Calculated properties

[B2GP-PLYP-D3(BJ)//ωB97X-D3(BJ)] the gas-phase dissociative ionization e⁻ + Ti(NMe2)(OH) → Ti(NMe2)⁺ + OH + 2 e⁻ (remark: not checked against measurements; an electronic state is unsure): thermochemical threshold energy at 0 K = 11.20 eV
[r2SCAN-D4//ωB97X-D3(BJ)] gas-phase ion-pair formation e⁻ + SiMe(vinyl) → SiMe⁺ + C2H3⁻ + e⁻ (remark: not checked against measurements): thermochemical threshold energy at 0 K = 10.10 eV
[ωB97M-V//ωB97X-D3(BJ)] dissociation of an isolated TaCl₄(OCH₂CF₃) molecule into TaCl₃(OCH₂CF₃) and Cl⁻ upon capture of a free electron (remark: not checked against measurements): thermochemical threshold energy at 0 K = 0.19 eV
[B2GP-PLYP-D3(BJ)//ωB97X-D3(BJ)] gas-phase dissociative electron attachment e⁻ + B(CH2Ph)Cl2 → BCl2⁻ + CH2Ph (remark: not checked against measurements; spin-contaminated): thermochemical threshold energy at 0 K = 2.83 eV
[r2SCAN-D4//ωB97X-D3(BJ)] gas-phase dissociative electron attachment e⁻ + Si(CH2SiMe3)(OMe)3 → Si(CH2SiMe3)(OMe)2 + OCH3⁻ (remark: not checked against measurements): thermochemical threshold energy at 0 K = 3.48 eV
[ωB97M-V//ωB97X-D3(BJ)] gas-phase dissociative electron attachment e⁻ + RuMeF → RuF⁻ + CH3 (remark: not checked against measurements): thermochemical threshold energy at 0 K = 1.21 eV
[B2GP-PLYP-D3(BJ)//ωB97X-D3(BJ)] gas-phase dissociative electron attachment e⁻ + AlCl(OiPr) → Al(OiPr) + Cl⁻ (remark: not checked against measurements): thermochemical threshold energy at 0 K = -0.54 eV
[r2SCAN-D4//ωB97X-D3(BJ)] gas-phase dissociative electron attachment e⁻ + W(CO)4(CNMe) → W(CO)4⁻ + CNMe, CNMe: methyl isocyanide (remark: not checked against measurements): thermochemical threshold energy at 0 K = 0.12 eV